- LuYAl2O6 (P4/mmm), at 1.5 GPa: LAK average electron effective mass 0.48 m₀
- cubic strontium zirconate: LAK average electron effective mass 0.53 m₀
- BaFCl (P4/nmm): PBEsol+D3 average electron effective mass 0.53 m₀
- TiGe2O6 (C2), -1.5% [001] uniaxial strain: optB88-vdW average electron effective mass 1.34 m₀
- Cs2CdSeSO6 (R3m), under 1.5 GPa pressure: r2SCAN average electron effective mass 0.68 m₀
- ZrTi3O8 (C222), +2.4% biaxial strain in the (010) plane, other dimensions held: PBE average electron effective mass 0.72 m₀
- Al3PAsSb (P3m1), at 8 GPa: PBE+D2 (remark: doubtful: the gap is so narrow that the bands may be inverted) average electron effective mass 0.32 m₀
- Zr2S3Se, 2D sheet: PBEsol average electron effective mass 0.42 m₀
- ScInN2 (Fd-3m): PW91 average electron effective mass 0.24 m₀
- BaZnOSe (Pm): PW91 average electron effective mass 0.37 m₀
- beta-silicon nitride (P6_3/m), (11-20) in-plane biaxial strain of +2.25%: SCAN average electron effective mass 0.49 m₀ [expt.: Si3N4 (amorphous): electron mass 0.5 m_e (film, approximate value)]
- Sc2TaNbO8 (P2), +2.4% uniaxial strain along [100]: TPSS average electron effective mass 1.98 m₀
- ZrSn3S8 (R-3m), -3% [0001] uniaxial strain: PBEsol average electron effective mass 0.28 m₀
- HfZrS4, 2D sheet, uniaxial strain εyy = +3%, y in-plane and ⊥ shortest lattice vector: optB88-vdW (remark: doubtful) average electron effective mass 0.44 m₀
- Ge2SiN4 (Cc), +1.2% [100]/[010] shear strain: PBEsol average electron effective mass 0.30 m₀
- SrPbTi2O6 (P4/mmm), (001) in-plane biaxial strain of -2%: LDA (remark: doubtful) average electron effective mass 0.57 m₀